Crystal  Method  Remark  Reaction enthalpy ΔH at T = 298 K [eV]
reaction Ni(CH2CHCH2)Cp(g) + 44/5 O2(g) → Ni(s) + 8 CO2(g) + 17/5 H2(g) + 8/5 H2O(g)  ωB97M(2) with measured sublimation enthalpies  the same calculation in ωB97M-V missed its lab check  -37.14
reaction TiI4(g) + 3/2 Si2H6(g) → TiSi2(s) + SiI4(g) + 9/2 H2(g)  ωB97M(2) with measured sublimation enthalpies and rev-vdW-DF2's formation energy of the solid  the same calculation in ωB97M-V missed its lab check  -0.79